Computed values

AuRuTi2(110) (P4/mmm, No. 123), 6.4 Å thick by r²SCAN => mean distance to the nearest neighbour 2.617 Å, distance between the film's outermost nuclei 4.360 Å, shortest distance between two atoms 2.520 Å
Ir8Nb2PbMg5 (P4/mmm, No. 123), dopants on mutually distant sites by r²SCAN => shortest distance between the two Pb atoms 6.284 Å